Simulation summary

With PET-MAD-S 1.6 (machine-learned potential), we obtain for InGa₂AsSb₂ [No. 8] a bulk modulus of 50 GPa.

Calculations on Si₂N₂O (disilicon dinitride oxide) [No. 36] (+3% biaxial strain in the (001) plane) with PET-OMAD-S (machine-learned potential) yield an energy relative to the unstrained cell of 23.26 meV/atom and a mean in-plane stress, positive in tension of 10.29 GPa.

Calculations on ZrZnGa₂ [No. 123] with HSE (remark: without LO-TO splitting) yield a highest zone-center phonon frequency of 241 cm-1.

Calculations on CsMgN₃O₆ [No. 146] with LDA yield a calculated smallest direct gap of 2.656 eV.

With r²SCAN, we obtain for IrAg2Cu3 [P2/m] a lowest optical phonon at the zone centre (negative if imaginary) of 57.23 cm⁻¹.

With HSE, we obtain for BaMgPd₂Zn₂ [No. 164] a lowest optical phonon at the zone centre (negative if imaginary) of 57.74 cm⁻¹.

Calculations on hexagonal cadmium(II) telluride (+1.5% shear strain between [11-20] and [1-100]) with mBEEF yield an energy relative to the unstrained cell of 0.193 meV/atom and a shear stress of 0.226 GPa.

With PET-OMat-S (machine-learned potential), we obtain for Pd2Zn3 [P-3m1] a volume of 16.5 Å³/atom.

Calculations on chalcopyrite beryllium silicon nitride [No. 122] with HSE06+BSE yield a refractive index at 589 nm with excitons of 2.162.

With CAM-B3LYP, we obtain for alpha-SnS [Pnma] (-2.25% biaxial strain in the (001) plane) a calculated band gap of 3.78 eV. Experimentally, unstrained SnS (Pnma) has a band gap of 1.08 eV (300 K, optical absorption).

Calculations on Ti₂ZnSn [No. 139] with r²SCAN yield a resistivity from phonons at 300 K (in the basal plane) of 17.08 μΩ cm, a resistivity from phonons at 300 K (along c) of 32.58 μΩ cm, an electron-phonon coupling constant λ of 0.303 and an electrons' mean free path at 300 K of 6.480 nm.

With GGA-PBEsol, we obtain for SnGe₄Pb [No. 156] (remark: metallic, and in good metals electrons carry most of the heat; the lattice part leaves out scattering by electrons, so may be too high) a lowest optical phonon at the zone centre (negative if imaginary) of 32.14 cm⁻¹, a mean lattice thermal conductivity at 300 K of 9.355 W/(m K), a lattice thermal conductivity across the c axis at 300 K of 10.23 W/(m K), a lattice thermal conductivity along the c axis at 300 K of 7.607 W/(m K) and a mean lattice thermal conductivity at 300 K with a single isotope of each element of 9.745 W/(m K).

Calculations on Sr2MnTeO6 [Fm-3m] with HSE12s (remark: not the ground state) yield a bulk modulus of 142 GPa.

Calculations on Ru₂Pt₃ [No. 166] with HSE yield a density of states within about 0.2 eV of the Fermi level of 0.773 states/eV per atom.

With N12, we obtain for K₂LiYI₆ [No. 225] a formation energy of -1.28 eV/atom.

Calculations on Ti₄RuPd [No. 123] with LDA yield a density of states within about 0.2 eV of the Fermi level of 0.650 states/eV per atom.

Calculations on LiMgPtAs [F-43m] (on the lattice of LiMgPtSb) with HSE yield a calculated band gap of 0.00 eV.

With r²SCAN+rVV10, we obtain for CaTlSeCl [No. 160] a density of 5.093 g/cm³, a mean distance to the nearest neighbour of 2.895 Å, a lattice constant a of 4.151 Å, a lattice constant c of 23.52 Å and a mean distance from the Cl site to its 3 nearest neighbours of 2.812 Å.

With PET-OMAD-S (machine-learned potential), we obtain for ZrAuGe [No. 187] a volume of 18.0 Å³/atom.

With LDA, we obtain for ordered Cs₀.₇₅K₀.₂₅I [No. 65] a shear modulus (Hill average) of 7.26 GPa, a Young's modulus (Hill average) of 19.26 GPa, a highest zone-centre vibration of the computed cell of 115.5 cm⁻¹, a Poisson's ratio (Hill average) of 0.327, a longitudinal speed of sound in a polycrystal of 2.606 km/s and a transverse speed of sound in a polycrystal of 1.322 km/s.

With CHGNet 0.3.0 (machine-learned potential), we obtain for ordered Ga₀.₇₅Al₀.₂₅N [No. 121] (-3% uniaxial strain along [001]) a lowest optical phonon at the zone centre (negative if imaginary) of 169.0 cm⁻¹.

Calculations on Cu₂ZnSnSe₄ (copper zinc tin selenide) [No. 121] with HSE03 yield a calculated smallest direct gap of 0.446 eV. In the lab, Cu2ZnSnSe4 (tetragonal, I-4) shows a band gap of 1.0 eV.

With LDA, we obtain for MgNbPt₂ [No. 65] a density of states within about 0.4 eV of the Fermi level of 0.405 states/eV per atom.

With r²SCAN, we obtain for ordered ZnSiP₀.₅As₁.₅ [No. 5] (+3% biaxial strain in the (001) plane) a lowest optical phonon at the zone centre (negative if imaginary) of 89.22 cm⁻¹, a mean electronic relative permittivity of 10.96 and a long-wavelength refractive index (mean over directions) of 3.310.